Crystal; Symmetry; Case; Theory; Remark; Result
Hf2Ni3CuAl2; P3m1, No. 156; -; rSCAN; doubtful: it includes the strain energy of another functional's geometry; ΔHf -0.60 eV/atom
RhInCu2; Pmm2; on the lattice of RhAgCu2; PBEsol; -; elastic-constant Debye temperature TD 352.8 K
GeAs2Te4; R-3m, No. 166; -; HSEsol; -; calculated minimum direct energy gap 0.499 eV
Li2MgSnSe4; I-4, No. 82; -; LDA; -; volume per atom 24.8 Å3/atom